DFT results

Compound & Space group & System & Method & Remark & Result \\
\hline
4H-carborundum & - & Fe replacing C, on the 2a site with 4 Si neighbours at a mean 1.89 Å & r2SCAN & - & local magnetic moment on the Fe atom in charge state +2, within its PAW sphere 1.93 μB; local magnetic moment on the Fe atom in charge state +1, within its PAW sphere 1.19 μB \\
monoclinic scandium aluminum nitride (ScAl7N8) & Cm & interstitial Fe atom, an ordered alloy & r2SCAN & a lower state may be missing & local magnetic moment on the Fe atom in charge state +1, within its PAW sphere 2.72 μB; local magnetic moment on the Fe atom in charge state 0, within its PAW sphere 1.96 μB; local magnetic moment on the Fe atom in charge state -1, within its PAW sphere 1.32 μB \\
normal spinel magnesium aluminium oxide & - & Fe replacing Al & r2SCAN & - & local magnetic moment on the Fe atom in charge state 0, within its PAW sphere 4.13 μB; local magnetic moment on the Fe atom in charge state -1, within its PAW sphere 3.60 μB \\
2H-tungsten(IV) sulfide & - & interstitial Fe atom & r²SCAN+rVV10 & a lower state may be missing & local magnetic moment on the Fe atom in charge state -1, within its PAW sphere 1.03 μB \\
monoclinic indium aluminum nitride (InAl7N8) & Cm & interstitial Fe atom, an ordered alloy & r2SCAN & a lower state may be missing & local magnetic moment on the Fe atom in charge state 0, within its PAW sphere 1.96 μB \\
monoclinic zirconium oxide & - & Fe replacing Zr & r2SCAN & - & local magnetic moment on the Fe atom in charge state +1, within its PAW sphere 2.59 μB; local magnetic moment on the Fe atom in charge state 0, within its PAW sphere 3.40 μB; local magnetic moment on the Fe atom in charge state -1, within its PAW sphere 4.11 μB; local magnetic moment on the Fe atom in charge state -2, within its PAW sphere 3.65 μB \\